Computed values

[r2SCAN] Al2GaF9 [Cmmm], Cl_F (site 4 of 4), 1 out of 18: substitutional energy = 4.04 eV
[PBE] PtLi2Sb [F-43m], (110) facet, 6.7 Å thin film: γ_surf = 0.72 J/m2